1. tetragonal CHN: HSE06+D3 calculated smallest direct gap 8.810 eV
2. monoclinic MgHg2S3 [Cc], under uniaxial strain of +2.4% in the [010] direction: CAM-B3LYP calculated smallest direct gap 4.123 eV
3. tetragonal B7N4P3 [I-4m2], under uniaxial strain of +3% in the [100] direction: BLYP calculated smallest direct gap 0.886 eV
4. monoclinic LaAu2ScO4 [C2/m]: optPBE-vdW calculated smallest direct gap 2.453 eV
5. triclinic C6H4ClNO2 [P1]: DD-r2SCANH calculated smallest direct gap 6.198 eV
6. monoclinic Cd7S5Se2 [C2/m]: HSE06 calculated smallest direct gap 1.078 eV
7. trigonal TeAsBr [P3m1]: HSE06+D3 calculated smallest direct gap 1.607 eV, shear modulus (Hill average) 16.62 GPa, Young's modulus (Hill average) 40.54 GPa, energy relative to the C2/m structure -22.32 meV/atom, Poisson's ratio (Hill average) 0.220
8. tetragonal Ba3Al2O6 [I4/mmm]: HSE06 calculated smallest direct gap 3.071 eV, median energy of the optical transitions 11.39 eV
9. cubic caesium hexafluoronickelate(IV) (Cs2NiF6) [Fm-3m]: HSE06 calculated smallest direct gap 4.211 eV
10. trigonal B4P3As [P3m1], applied [11-20]–[1-100] shear of +3.6%: rMGGAC calculated smallest direct gap 2.484 eV
11. monoclinic C4O2Se4 [P2_1/c]: DD-RSH-CAM calculated smallest direct gap 4.668 eV
12. tetragonal Na2TlAsO4 [I-42m], lattice fixed to that of Na2TlPO4: PBEsol calculated smallest direct gap 3.164 eV
13. PbZn4Se2Te3 [I-4m2]: PBEsol calculated smallest direct gap 1.086 eV
14. diamond (carbon): GW (G₀W₀@PBE) calculated smallest direct gap 7.359 eV; vs measured: smallest direct gap = 7.02 eV (diamond, single crystal, 295 K, reflectance)
15. Tl4WO5 [I4]: mBJ calculated smallest direct gap 2.952 eV
16. tetragonal Li2BaSnO4 [I-42m]: PBEsol+D3(BJ) calculated smallest direct gap 2.541 eV